Simulation summary

crystal  symmetry  system  method  remark  result
4H-SiC  P63mc  B on C's site next to Cl on C's site, 4H polytype, charge 0, on the C site with 4 Si at 1.88 to 1.90 Å and the C site with 4 Si at 1.89 Å, atom: Si with 2 C at 1.83 to 1.84 Å, 1 B at 1.85 Å and 1 Cl at 2.30 Å, 1.9 Å from the defect  HSE06 ΔSCF on r²SCAN geometries  such values missed their lab check; the frozen core may make Si's shifts 10 to 20% too large  ΔE$_{B}$(Si 2p) relative to the same site in the perfect lattice 0.13 eV; ΔE$_{B}$(Si 2p) relative to the perfect-crystal Si site average 0.15 eV
H_i near the SiO$_{2}$/4H-SiC(1$\bar{1}$00) interface  -  1.8 Å into the 4H-SiC from interface 2, bonded to 1 Si at charge +1, bonded to 1 Si at charge -1  TASK  one site in one model; shallow levels aren't counted; includes a wider rearrangement of the stack; involves a charge that breaks a bond of the interface's own; the defect moves or rebonds away from this site  stable charge state at the VBM of 4H-SiC 1 e; most stable charge state when E$_{F}$ lies at the CBM of 4H-SiC -1 e
the aqueous cleavage of the Ta-O bond of TaO(OH)2-OTaO(OH)2 (a cluster model of Ta2O5) by oxalic acid  -  3 further explicit waters, etchant at 1 mol/L, a path on which the metal first binds the new group  ωB97M-V/C-PCM//B3LYP-D4  this method missed its lab check; the metal has fewer neighbors than in many solids, so may react far more easily than its film; the metal may hold too few waters; ωB97M-V's barriers on metals are below measured ones; forms with a further bridge, which can be much lower, were left out  ΔG‡ at 25 °C (maximum rise in G from the reactants or any prior minimum) 76.4 kJ/mol; log10 k (Eyring, per bond, k in s⁻¹, 25 °C, 1 M etchant) -0.6
zircon (ZrSiO$_{4}$)  -  complex formed by O-site F and Si-site Al (F$_{O}$–Al$_{Si}$), lowest-energy configuration for each charge state  DD-r²SCAN  the supercell may bias an open shell's anisotropy; not checked against measurements  strain derivative of the defect formation energy, dE_f/dε, for biaxial tension in the (001) plane, q = -1, E$_{F}$ at the VBM -131 meV/%; dE_f/dε for uniaxial stress ∥ [100] (ε > 0 in tension, q = -1, E$_{F}$ = E$_{VBM}$, min. over orientations) -80 meV/%; max ∂E$_{form}$/∂ε for [100] uniaxial stress, tension positive, maximum taken over orientations, charge state q = -1, ε$_{F}$ = VBM -45 meV/%
V_O + F near the interface of a-SiO$_{2}$ on a-InGaZnO$_{4}$  -  d$_{int}$ = 6.4 Å (in a-InGaZnO$_{4}$, from interface #1)  r²SCAN  one site in one model; a nearby site is lower; a lower state of another sort isn't counted; a lower structure may be missing; not checked against measurements  E$_{B}$, positive when bound, relative to interstitial F 5.1 Å deep in amorphous InGaZnO$_{4}$, E$_{F}$ = E$_{VBM}$ of amorphous InGaZnO$_{4}$ 2.08 eV
gas-phase ligand exchange Cu(acac)2 + Al(CH3)3 → Cu(acac)(CH3) + Al(acac)(CH3)2  -  acac: acetylacetonate  transition-state theory with Eckart tunneling on ωB97M-V//ωB97X-D3(BJ)  not checked against measurements; overstated, as the saddle lies below the reactants  base-10 logarithm of the limiting high-pressure rate constant k$_{∞}$ in cm³ molecule⁻¹ s⁻¹ at 100 °C -15.5; base-10 logarithm of the limiting high-pressure rate constant k$_{∞}$ in cm³ molecule⁻¹ s⁻¹ at 200 °C -15.6; base-10 logarithm of the limiting high-pressure rate constant k$_{∞}$ in cm³ molecule⁻¹ s⁻¹ at 300 °C -15.5; base-10 logarithm of the limiting high-pressure rate constant k$_{∞}$ in cm³ molecule⁻¹ s⁻¹ at 400 °C -15.5
hexagonal molybdenum monophosphide  P$\bar{6}$m2, #187  B interstitial (B$_{i}$), B at the most stable site, with 3 P and 6 Mo neighbors, relative to α-rhombohedral boron  PBEsol on rescaled r²SCAN geometries  not checked against measurements  dissolution energy neglecting zero-point vibrations 2.31 eV
amorphous In-Ga mixed oxide with a molar In-to-Ga ratio of 1:2  -  O atom (bonded to 1 In and 2 Ga at 1.88 to 2.06 Å), non-defective cell, melt-quench realization 8  LAK on r²SCAN geometries  such values missed their lab check; a learned potential made the glass  ¹⁷O quadrupolar coupling constant C_Q 5.49 MHz
zinc-blende SiGe  F-43m  Co on Si's site, an ordered alloy, charge -1, spin 1, about Cs symmetry, nucleus: Si with 4 Ge at 2.39 to 2.41 Å, 3.92 Å from the atom with the most spin, mean of 2 alike  DD-PBE0 on HSE06 geometries  the isotropic part lacks core polarization  isotropic HFCC of ²⁹Si -8.43 MHz; ²⁹Si anisotropic hyperfine parameter b (with A∥ = a + 2b) -0.99 MHz
gas-phase reaction HfCp2Cl2 + cyclo[NHSiH2NHSiH2] → Hf(NHSiH2NHSiH2(cyclo[CHCHCHCHCH]))CpCl2  -  second reactant: a molecular model of a silazane ring of two Si; surface modeled: silicon nitride  transition-state theory with Eckart tunneling on r²SCAN-D4//ωB97X-D3(BJ)  not checked against measurements; another of the model's groups binds in the highest saddle, which may lie too low; a structure keeps a stray imaginary mode; part of the path wasn't followed, so the barrier may be higher  base-10 logarithm of the limiting high-pressure rate constant k$_{∞}$ in cm³ molecule⁻¹ s⁻¹ at 100 °C -26.4; base-10 logarithm of the limiting high-pressure rate constant k$_{∞}$ in cm³ molecule⁻¹ s⁻¹ at 200 °C -24.3; base-10 logarithm of the limiting high-pressure rate constant k$_{∞}$ in cm³ molecule⁻¹ s⁻¹ at 300 °C -22.9; base-10 logarithm of the limiting high-pressure rate constant k$_{∞}$ in cm³ molecule⁻¹ s⁻¹ at 400 °C -21.9
hydroxylated α-Al$_{2}$O$_{3}$(0001) slab bearing 15.3 bridging OH per square nanometer of surface  -  band of the symmetric Si-O stretch of O bonded to C and Si (mixed with the skeletal bend at Si bonded to C and three O; the higher in wavenumber of 2 such; one mode per cell) at the reacting site after the step O-H* + SiPh(OMe)3 → O-SiPh(OMe)2* + MeOH, simulation cell of 1.4 nm²  rev-vdW-DF2  not checked against measurements; the product may have lower forms  integrated IR absorption intensity per cell, polarised along the surface normal 4.6 km/mol
a-InGaZnO$_{4}$ (low density, 5.24 g/cc)  -  O atom (of a hydroxyl; neighbours In at 2.02 Å (which has 4 O), In at 2.12 Å (5 O); H at 0.996 Å; 1.0 Å from the defect) at interstitial H (charge +1; as a hydroxyl; nearest metals Zn at 2.4 Å, In at 2.5 Å, In at 2.7 Å, In at 2.7 Å and Zn at 3.6 Å), broadening = 1 eV, energy calibrated to expt. ZnO peak  LAK with a full core hole on r²SCAN geometries  such values missed their lab check; a learned potential made the glass  onset energy of the oxygen K-edge NEXAFS spectrum at the 0.25 Mb level 532.71 eV; O K-edge XAS centroid (528–548 eV) 539.62 eV; position of the 1st of 2 absorption peaks at the O K edge 534.0 eV; energy of the 2nd of 2 maxima in the oxygen K-edge X-ray absorption spectrum 539.3 eV
chlorine incorporated in place of oxygen in an amorphous oxide of In, Ga and Zn in the atomic ratio 4:1:1  -  at an O site with original In–O bond lengths of 2.12, 2.15, 2.17 and 2.20 Å  HISS  a learned potential made the glass; not checked against measurements; one site in one model; includes a lasting rearrangement of the glass  Fermi level, counted upwards from the conduction band minimum, at which the ion takes two electrons and parts into a neutral O vacancy and a distant ion (charge +1) 1.00 eV
the gas-phase dissociative ionization e⁻ + Si(NMe2)(OH) → Si(OH) + NMe2⁺ (rearranged) + 2 e⁻  -  -  ωB97M-V//ωB97X-D3(BJ)  not checked against measurements  thermochemical threshold E$_{th}$(0 K) 9.80 eV
OsAl  Pm-3m  Ir on Os's site  optB86b-vdW on r²SCAN geometries  not checked against measurements  Ir impurity formation energy, referenced to bulk Ir and bulk Os -1.24 eV
In-Ga-Zn oxide (amorphous, 10:1:1 metal atomic ratio)  -  In atom (bonded to 5 O; 3.65 Å from the defect) at an O vacancy holding one H (charge -1; as H on metal; the missing O was bonded to 3 In; nearest metals In at 1.8 Å, In at 2.2 Å, In at 2.2 Å, In at 2.9 Å and In at 3.6 Å)  r²SCAN  such values missed their lab check, which had only other elements; a learned potential made the glass; it may ionize in a larger cell; metals trap two of the electrons, and in HSE06 such forms are almost never as stable as charge +1  ¹¹⁵In quadrupolar coupling constant C_Q -223 MHz; asymmetry parameter of the nuclear quadrupole interaction 0.11